First-principles data

## a-Si3N4 with 4.3 NH2/nm² and 4.3 NH/nm², etch step (*N)2(*NH)Si(NH2) + HCl(g) → (*N)2(*NH)SiCl + NH3(g) (HCl replacing NH2), reaction site: Si, initial bonds to N: 1.71, 1.71, 1.81 and 1.85 Å, bond broken: 1.71 Å, cell area: 1.16 nm²
rev-vdW-DF2//r2SCAN+rVV10 results
remark: r2SCAN+rVV10 missed its lab check on barriers; a higher saddle may lie on the way; its edge-sharing tetrahedra may be unusually reactive; one patch of a glass that a learned potential made; one site of one small amorphous model; the saddle covers only a later part of the step; the saddle covers only part of the step; the surface is metastable, as it has a lower form
reverse barrier height measured from the adsorbed product state: 1.20 eV

## gas-phase silyl group transfer between Pt(CH3)2(CO)2 and Si2H6 producing Pt(SiH3)(CH3)(CO)2 and SiH3CH3
CCSD(T)//ωB97X-D3(BJ) results
remark: not checked against measurements
ΔrH(298 K): -80.9 kJ mol⁻¹

## bare Ag(111), ordered monolayer of the alkyne C12H5F17 (R-C≡CH → RCC* + ½ H2, R = 1H,1H,2H,2H-perfluorodecyl), 2.78 molecules per nm², 1 per cell
BEEF-vdW on rev-vdW-DF2 geometries results
remark: this kind of calculation missed its lab check; such changes were mostly too negative
work-function modification Δϕ due to the coating: 0.42 eV

## magnesium oxide (MgO), Li–Na complex (Li(Mg)–Na(Mg)), Q = 0, S = 1, pseudo-C2v symmetry
PBEsol on HSE06 geometries results
remark: HSE06, which gave the structure, may spread the hole too far
N↑ − N↓ summed over all Li atoms: 0.00 electrons
N↑ − N↓ summed over all Mg atoms: -0.03 electrons
N↑ − N↓ summed over all Na atoms: 0.00 electrons
N↑ − N↓ summed over all O atoms: 2.03 electrons